{"compound": "Mg5ZnO6", "space_group": "C2/m, monoclinic", "system": "(001) biaxial strain, ε = -1%", "method": "PBE", "hole mass (harmonic mean over directions) [m_e]": 1.742, "energy relative to the unstrained cell [meV/atom]": 2.366, "mean in-plane stress, positive in tension [GPa]": -3.670}
{"compound": "Ge3Si11", "space_group": "Imm2", "system": "at 3 GPa", "method": "PBE", "hole mass (harmonic mean over directions) [m_e]": 0.199}
{"compound": "InSc3O6", "space_group": "Cm, monoclinic", "method": "PBEsol", "hole mass (harmonic mean over directions) [m_e]": 2.598}
{"compound": "ScInSi2O7", "space_group": "C2, monoclinic", "system": "shear strain of +0.75% between the [010] and [001] directions", "method": "PBE", "hole mass (harmonic mean over directions) [m_e]": 2.507}
{"compound": "Hf3ZrS8", "space_group": "C2/m, monoclinic", "system": "[001] axis strained uniaxially by +3%", "method": "rev-vdW-DF2", "hole mass (harmonic mean over directions) [m_e]": 0.651, "energy relative to the unstrained cell [meV/atom]": 8.383, "uniaxial stress, positive in tension [GPa]": 4.096}
{"compound": "Sr2ScNbO6", "space_group": "P4/mmm", "method": "rSCAN", "remark": "doubtful", "hole mass (harmonic mean over directions) [m_e]": 1.476}
{"compound": "In2GaAlN4", "space_group": "Pm", "system": "+2% uniaxial strain along [010]", "method": "LDA", "hole mass (harmonic mean over directions) [m_e]": 0.348, "energy relative to the unstrained cell [meV/atom]": 3.097, "uniaxial stress, positive in tension [GPa]": 3.783}
{"compound": "NaTlZn2F6", "space_group": "Pmm2, orthorhombic", "method": "PBEsol", "remark": "doubtful", "hole mass (harmonic mean over directions) [m_e]": 1.528}
{"compound": "GeSi13", "space_group": "R3, rhombohedral", "method": "LDA", "hole mass (harmonic mean over directions) [m_e]": 0.218}
{"compound": "Sc2Ge2Te5", "space_group": "P-3m1, trigonal", "system": "+1% (11-20) biaxial strain, out-of-plane dimension fixed", "method": "r2SCAN+rVV10", "remark": "doubtful", "hole mass (harmonic mean over directions) [m_e]": 0.876}
{"compound": "ZrCl4", "space_group": "P2/c, monoclinic", "method": "r2SCAN+D3(BJ)", "remark": "doubtful", "hole mass (harmonic mean over directions) [m_e]": 1.811}
{"compound": "Sr3HfTi2O9", "space_group": "Cmmm, orthorhombic", "system": "(001) biaxial strain, ε = +2%", "method": "mBJ", "hole mass (harmonic mean over directions) [m_e]": 1.605}
{"compound": "InGa3Al2N6", "space_group": "Cm, monoclinic", "system": "uniaxial [100] strain of +2%, laterally clamped", "method": "PBEsol", "hole mass (harmonic mean over directions) [m_e]": 0.504, "energy relative to the unstrained cell [meV/atom]": 4.480, "uniaxial stress, positive in tension [GPa]": 6.255}
{"compound": "Pb2BiTaO6", "space_group": "Pmm2, orthorhombic", "system": "at 1.5 GPa", "method": "PBE", "remark": "doubtful", "hole mass (harmonic mean over directions) [m_e]": 1.399}
{"compound": "HfPN3", "space_group": "Amm2, orthorhombic", "method": "PBEsol", "remark": "doubtful", "hole mass (harmonic mean over directions) [m_e]": 0.874}
{"compound": "orthorhombic SnSe", "space_group": "Pnma, orthorhombic", "system": "uniaxial [010] strain of +2.25%, laterally clamped", "method": "rev-vdW-DF2", "remark": "doubtful: the k-points may have missed a band edge, or a crossing of bands", "hole mass (harmonic mean over directions) [m_e]": 0.317, "measured": "unstrained SnSe (orthorhombic, Pnma): hole mass 0.15 m_e (density-of-states)"}
{"compound": "Ca2ZrTiO6", "space_group": "P4/mmm", "method": "mBJ", "remark": "doubtful", "hole mass (harmonic mean over directions) [m_e]": 1.732}
{"compound": "HfTi3O8", "space_group": "Cmmm, orthorhombic", "system": "(100) biaxial strain, ε = +3%", "method": "r²SCAN", "hole mass (harmonic mean over directions) [m_e]": 2.164, "mean in-plane stress, positive in tension [GPa]": 15.54}
{"compound": "CsCl-type CsAu", "method": "PBE+SOC", "hole mass (harmonic mean over directions) [m_e]": 0.224}
{"compound": "TaNb2VO10", "space_group": "Pm, monoclinic", "system": "at 12 GPa", "method": "LDA", "hole mass (harmonic mean over directions) [m_e]": 2.328}
{"compound": "MgZn4O5", "space_group": "I-4, tetragonal", "method": "PBEsol", "hole mass (harmonic mean over directions) [m_e]": 0.566}
{"compound": "K2Li8TaNbO10", "space_group": "P1, triclinic", "system": "+1.6% (010) biaxial strain, out-of-plane dimension fixed", "method": "optB86b-vdW", "remark": "doubtful", "hole mass (harmonic mean over directions) [m_e]": 2.342}
{"compound": "HfSiC2", "space_group": "P63mc, hexagonal", "method": "PBEsol", "hole mass (harmonic mean over directions) [m_e]": 0.385, "shear modulus (Hill average) [GPa]": 56.28, "Young's modulus (Hill average) [GPa]": 152.4, "elastic constant C11 [GPa]": 291.5, "elastic constant C12 [GPa]": 102.0}
{"compound": "In5GaP6", "space_group": "P3m1, trigonal", "method": "SCAN", "hole mass (harmonic mean over directions) [m_e]": 0.176}